Calculated properties

- ZnRh8GeSi2 (space group Pm), (013) surface plane: r²SCAN surface energy 1.9 J/m^2
- NiNb4Ge (space group I422), (321) surface plane, no spin: r²SCAN surface energy 2.5 J/m^2
- CuCsGeSe3 (space group P222_1), (110) surface plane: r²SCAN surface energy 0.2 J/m^2
- PbBa (space group Cmcm), (010) surface plane: r²SCAN surface energy 0.3 J/m^2
- wurtzite aluminum arsenide, (10-10) surface plane: r2SCAN+rVV10 surface energy 0.9 J/m^2
- ordered Na1.5Li1.5SbF6 (space group Ia-3d), (211) surface plane: r2SCAN+rVV10 surface energy 0.3 J/m^2
- Sc2TcCo (space group Fm-3m), (311) surface: r2SCAN+rVV10 surface energy 1.8 J/m^2
- AlSi7C7N (space group R3m), (10-11) surface plane: r²SCAN (remark: may be polar) surface energy 3.6 J/m^2
- Mo2W2Ta5B2 (space group Cmmm), (101) surface plane: r²SCAN surface energy 3.1 J/m^2
- ordered Cs2Ga0.5Al0.5SbTe (space group C2), (101) surface plane: r²SCAN surface energy 0.1 J/m^2
- SbClF6 (space group C2/m), (110) surface: r2SCAN+rVV10 surface energy 0.2 J/m^2
- Au3MgBa3 (space group C2/m), (10-1) surface plane: r²SCAN surface energy 0.5 J/m^2
- ScAsTe3 (space group Pnma), (102) surface plane: r2SCAN+rVV10 (remark: may be polar) surface energy 0.3 J/m^2
- γ-silicon nitride, (311) surface plane: r2SCAN+rVV10 surface energy 3.3 J/m^2; vs measured: Si3N4 (phase not stated): mean surface energy 1.8 J/m² (clean powder surface)
- K8CsBr (space group I4/mmm), (112) surface plane: r2SCAN+rVV10 surface energy 0.1 J/m^2
- monoclinic tungsten dioxide, (100) surface plane: r²SCAN surface energy 1.6 J/m^2